| crystal | case | method | Ge-N bond distance (bond to the leaving group) [angstrom] | imaginary frequency (absolute value) [cm⁻¹] |
|---|---|---|---|---|
| third transition state in the aqueous cleavage of the Ge-N bond of GeF3-NHGe(OH)3 (a cluster model of the oxidised surface of a nitride of Ge) by HF2⁻ | 3 further explicit waters, etchant at 1 mol/L, associative path; at this point: 2 H transfers | B3LYP-D4/C-PCM | 1.898 | 931 |